CH3NH(a) → CH2NH(a) + H(a) on the Rh(111) facet / rev-vdW-DF2 (remark: not checked against measurements) / reaction energy (each species adsorbed separately): -0.16 eV